DFT results

[MACE-MPA-0 (machine-learned potential)] high quartz (SiO₂): structural energy difference relative to the P3221 form = 3.31 meV per atom